r²SCAN+rVV10 gives a Pt(001) coating on orthorhombic perovskite-type LaInO3(100) a separation between the metal and substrate slabs of 1.88 angstrom.

HSE06 predicts that tetragonal CuInSe2(110) on a cubic GaAs(110) substrate has a VBM of the film relative to the substrate of -0.21 eV.